First-principles data

Within rev-vdW-DF2//r²SCAN+rVV10, the etch step (*O)2Si(OH)2 + H3PO4(g) → (*O)Si(OH)2(OPO(OH)2) + *OH (H3PO4 breaking the Si-O back bond) on α-quartz SiO2(0001) with a silanol number of 9.7 OH/nm² (all geminal) (lateral cell size: 1.44 nm²) (remark: r2SCAN+rVV10 missed its lab check on barriers) is found to have an E(TS) − E(adsorbed reactants) of 1.86 eV, an E_TS (relative to separated reactants) of 0.90 eV and an E_a,rev of 0.77 eV.
The etch step (*Si)GeH2F + HF(g) + H2O(g) → *SiH + GeH2F2(g) + H2O(g) (HF breaking the last Ge-Si back bond, with H2O as the proton's relay) on Si(111) surface with each topmost Si atom bonded to one H atom (lateral cell size: 1.15 nm²) was studied in HSE06-D3(BJ)//r²SCAN+rVV10 (remark: r2SCAN+rVV10 missed its lab check on barriers), where its E(TS) − E(adsorbed reactants) equals 2.18 eV, its E_TS (relative to separated reactants) equals 1.27 eV and its transition-state energy relative to the adsorbed products equals 1.71 eV.